DFT results

Q: What does DFT-PBEsol give for MoRuNiAl (F-43m)?
A: The net magnetic moment is 0.25 μB/atom.

Q: What does DFT-r2SCAN give for CaZnVO4 (Imma) (remark: doubtful: the cell and its end members may not have kept one structure)?
A: The energy of mixing from Ca2VO4 and Zn2VO4 in the Fd-3m structure is 7.212 meV/atom.

Task: estimate the DFT-PBEsol result for AlIn2N3Ti6 (C2/m).
Answer: volume 13.7 Å³/atom

Task: estimate the DFT-PBEsol result for LaLuO6Y2 (P3m1) (-1.5% biaxial strain in the (0001) plane, other dimensions held) (remark: without LO-TO splitting).
Answer: highest zone-center phonon frequency 555 cm-1